MoCo2Al (Fm-3m) / LDA / total magnetic moment per atom: 0.46 Bohr magnetons per atom
Nb5C2N3 (C2/m) / LAK / density of electronic states g(E) within roughly 0.2 eV on either side of the Fermi level: 0.408 states/eV per atom
MoSeTe (P-6m2) / optB88-vdW / volume per atom: 23.8 A^3/atom
CaPbTi2O6 (Pmm2) / PBEsol / volume per atom: 12.6 A^3/atom
TiNbC2 (P63mc) / LDA / density of electronic states g(E) within roughly 0.2 eV on either side of the Fermi level: 0.477 states/eV per atom
NaBiV4O12 (P-1), pressurized to 5 GPa / r2SCAN / unit-cell parameter a: 4.936 angstrom / b: 6.922 angstrom / c-axis lattice parameter: 7.051 angstrom / density: 4.967 g/cm³ / ⟨dNN⟩: 1.781 angstrom / ⟨d⟩ from the Na site to its 6 NNs: 2.309 angstrom
ordered Si0.25Ge0.75 (P-4m2), under biaxial strain of -1% in the (001) plane / Tersoff (force field) / volume per atom: 21.7 A^3/atom
monoclinic barium bismuthate (C2/m), under biaxial strain of +0.5% in the (001) plane / r2SCAN / E_strain: 0.373 meV per atom / avg. in-plane stress (+ = tension): 0.921 GPa
Zn2InAl3O8 (R-3m) / PBEsol / harmonic mean of the directional hole effective masses: 1.746 m_e
RuCuAl4 (P4/mmm) / r2SCAN / theoretical bandgap energy: 0.00 eV
CdSnH3F3 (Pmmm) / PBEsol / formation energy from the elements: -0.94 eV atom⁻¹
Ag2CuAl (P4/mmm), pressurized to 4 GPa / PBEsol / (V − V0)/V0: -2.852 %
TaHf2NbC4 (Pmmm) / PBEsol / volume per atom: 12.3 A^3/atom
ordered RbBr0.5I0.5 (P4/mmm) / LDA / modulus of rigidity (Hill average): 12.93 GPa / modulus of elasticity (Hill average): 32.83 GPa / second-order elastic constant C11: 46.55 GPa / second-order elastic constant C12: 12.43 GPa / second-order elastic constant C13: 12.71 GPa
Sr2HfNbO6 (P4/mmm) / LAK (remark: doubtful: it includes the strain energy of another functional's geometry) / formation energy from the elements: -3.43 eV atom⁻¹
NaSc2CuO4 (C2/m) / SevenNet-0 (machine-learned potential) / formation energy from the elements: -2.56 eV atom⁻¹
ordered Ga0.8Al0.2N (R3m) / PET-MAD-S 1.6 (machine-learned potential) / second-order elastic constant C44: 98.71 GPa / Poisson's ratio (Hill): 0.252 / empirically estimated Vickers hardness: 17.34 GPa / longitudinal sound velocity vl (polycrystalline): 7.876 km/s / isotropic aggregate VS: 4.537 km/s / Debye temperature ΘD from the average sound velocity: 670.6 K
ordered Cd0.2Mg0.8O (Cm) / PBEsol / density: 3.796 g/cm³ / ⟨dNN⟩: 1.994 angstrom / unit-cell parameter a: 10.96 angstrom / b: 3.290 angstrom / c-axis lattice parameter: 8.100 angstrom / conventional unit cell angle β: 119.8 deg
TaMoRhCo (Pmmm), pressurized to 7.5 GPa / PBEsol / density of electronic states g(E) within roughly 0.2 eV on either side of the Fermi level: 0.865 states/eV per atom / mean Fermi velocity ⟨vF⟩: 4.800 10⁵ m/s
ringwoodite (magnesium orthosilicate) / PBE0 / theoretical bandgap energy: 7.38 eV; vs observed: Mg2SiO4 (forsterite, Pnma): band gap 8.8 eV (298 K, approximate value)
GeBi2Se4 (R-3m) / LDA / lowest optical phonon frequency at Γ (imaginary shown as negative): 32.55 cm^-1
WSn3STe7 (Pm) / r2SCAN+rVV10 / theoretical bandgap energy: 0.00 eV
Ge2HfTiO6 (I4mm) / SevenNet-0 (machine-learned potential) (remark: without LO-TO splitting) / ω_max(Γ): 894 cm^-1
SnZrGe2Se8 (Pmm2) / PBE+D3(BJ) / unit-cell parameter a: 3.677 angstrom / b: 5.307 angstrom / c-axis lattice parameter: 14.69 angstrom / density: 5.718 g/cm³ / ⟨dNN⟩: 2.591 angstrom / minimum first-shell distance around Se: 2.497 angstrom